Simulation summary

| Compound | Space group | Case | Theory | Remark | Lowest charge state that is stable [e] |
|---|---|---|---|---|---|
| ordered Mg₀.₅Zn₀.₅Se | P4̄m2 | phosphorus interstitial, chemically ordered alloy | hybrid DFT (HSE06) | a lower state may be missing; this method missed its lab check | -1 |
| 2H-MoS₂ | - | gadolinium substitutional on molybdenum | DD-RSH-CAM | this method missed its lab check | -2 |
| ordered Hf₀.₅Zr₀.₅O₂ | P1̄ | cobalt substitutional on zirconium, chemically ordered alloy | r2SCAN with HSE06 band edges | a charge may not be stable; the carriers may be the host's own; this method missed its lab check | -3 |
| ordered ZnSe₀.₂₅S₀.₇₅ | P4̄3m | magnesium interstitial, chemically ordered alloy | DD-RSH-CAM | a lower state may be missing; the guest may have taken a host atom's site; a further charge may be stable; this method missed its lab check | 0.00 |
| InAl3As4 | P-43m | Co on Al's site, an ordered alloy | r2SCAN with HSE06 band edges | a charge may not be stable; this method missed its lab check | -2 |
| clausthalite (PbSe) | - | chromium interstitial | DD-RSH-CAM | a lower state may be missing; a further charge may be stable; this method missed its lab check | 0.00 |
| InAlP2 | P-4m2 | As on In's site | hybrid DFT (HSE06) | a charge may not be stable | -2 |
| rhombohedral perovskite LaAlO₃ | - | rhodium substitutional on aluminum | hybrid DFT (HSE06) | - | -2 |